Within MACE-MPA-0 (machine-learned potential), Cd₄S₂SeTe [P3m1, no. 156] (under uniaxial strain of -1% in the [0001] direction) is found to have a lowest Γ-point phonon frequency excluding acoustic modes (imaginary reported as negative) of 26.62 cm⁻¹.